Computed values

Sn₄Ge₃PbSi₂ (R3m, #160); vdW-DF3-opt1 (remark: doubtful: it includes the strain energy of another functional's geometry); energy relative to the composition-weighted average of Sn₄Ge₃Si₃ and Sn₄Ge₃Pb₃ in their R3m forms: 35.02 meV/atom